DFT results

At the r2SCAN+SOC level, Sn6STe5 (P-3m1) (remark: doubtful: so small a gap may close between the k-points) shows a theoretical band gap of 0.05 eV.

At the HSE06 hybrid DFT level, Al2PSb (R3m, #160) shows a theoretical band gap of 1.04 eV.

According to PBEsol+DMFT, VNbMgO2F8 (Cm, #8) (ε = +3.6% along [100], all other strain components zero) has a theoretical band gap of 2.52 eV.

At the HSE06 hybrid DFT level, CsKNaAs (P-3m1) (on the lattice of CsKNaP) shows a theoretical band gap of 0.67 eV.

At the DFT-LDA level, rhombohedral Bi2Te3 (uniaxial strain ∥ [1-100]: -3.6%) (remark: doubtful: the gap is so narrow that the bands may be crossed or inverted) shows a theoretical band gap of 0.10 eV. Experimentally, unstrained Bi2Te3 (trigonal, R-3m) has a band gap of 0.13 eV.

According to HSE06 hybrid DFT, InCuAg2 (Imm2, #44) has a theoretical band gap of 0.00 eV.

According to HSE06 hybrid DFT, BaSrAgBi (F-43m) (on the lattice of BaCaAgBi) has a theoretical band gap of 0.19 eV.

According to sX-LDA, AgBa2Sb (Fm-3m, #225) has a theoretical band gap of 0.30 eV.

According to optB88-vdW, Ti4Si3Ge (Cmmm, #65) has a theoretical band gap of 0.00 eV.

According to DSH, ZrMgBaSe4 (P4/nbm, #125) (biaxial ε_∥ = +0.8%, (001) plane) has a theoretical band gap of 4.13 eV.

According to rSCAN, GaInSe2Te (Cm, #8) has a theoretical band gap of 0.00 eV.

According to RS-DDH, ScYNa2Te4 (P2/m, #10) has a theoretical band gap of 1.70 eV.

At the HSEsol level, Ti3Pt3Ge2Pb (I-4m2, #119) shows a theoretical band gap of 1.29 eV.

At the HSE06 hybrid DFT level, Ag2ZnPbTe4 (I-42m) shows a theoretical band gap of 0.00 eV.

According to r2SCAN+SOC, HfY2P3 (P-3m1, #164) has a theoretical band gap of 0.00 eV.

At the r2SCAN meta-GGA level, YLaO3 (P-3m1, #164) (uniaxial strain ∥ [0001]: +1%) shows a theoretical band gap of 4.47 eV.

At the HSE06 hybrid DFT level, GaNaAs (C2/m, #12) (biaxial ε_∥ = -1%, (001) plane) shows a theoretical band gap of 0.76 eV.

At the PBEsol+DMFT level, CrCuBaAs2 (I-4m2, #119) shows a theoretical band gap of 0.00 eV.

According to HSEsol, SrBa (P-6m2, #187) has a theoretical band gap of 0.00 eV.

At the HISS level, Au2MgCa (P4/mmm, #123) shows a theoretical band gap of 0.00 eV.

According to DD-RSH-CAM, Y4Te3SeF4 (Cm, #8) has a theoretical band gap of 1.61 eV.

At the r2SCAN+SOC level, InZr2N (P6_3/mmc, #194) (biaxial ε_∥ = +0.75%, (0001) plane) shows a theoretical band gap of 0.00 eV.

According to DD-r2SCANH, AuPS2 (Pm, #6) has a theoretical band gap of 1.76 eV.

At the HSE06 hybrid DFT level, AgSc2BiSe2 (I-4m2) shows a theoretical band gap of 1.78 eV.